Mo4SeS7 (Cm), +2.25% biaxial strain in the (001) plane / GFN1-xTB (tight binding) (remark: doubtful: it relaxed to a cell whose proportions differ from the given one's by over 8%) / calculated Eg^dir: 1.039 eV
ordered GaP0.875As0.125 (R3, no. 146) / GFN1-xTB (tight binding) / V/N: 21.0 Å^3/atom
tungsten molybdenum sulfide (WMo2S6), two-dimensional crystal, +2.4% biaxial strain in its plane / revPBE / calculated Eg: 1.34 eV
SiC (P3m1, no. 156) / PBE / calculated Eg: 1.74 eV; vs expt.: SiC (hexagonal, P63mc): band gap = 2.86 eV (single crystal)